Computed values

Crystal & Symmetry & Case & Theory & Remark & Formation enthalpy [eV] \\
\hline
rhombohedral In2AlGaO6 & R3 & neutral In-on-Al antisite defect, 40-atom host supercell, chemical potentials taken from the elemental phases & PBE & doubtful & 3.8 \\
Ta2NbCN2 & P1 & neutral C vacancy, 36-atom cell, from the pure elements & PBE & - & 1.0 \\
SiSn & F-43m & neutral Sn interstitial, 32-atom cell, Sn-rich & PET-OMat-S (machine-learned potential) & - & 3.0 \\
In2AlSbAs2 & I-4m2 & neutral Al-on-Sb antisite, under -3% of biaxial strain in the (001) plane (on the ordered crystal's own axes), 30-atom cell, from the pure elements & PBE & doubtful & 1.1 \\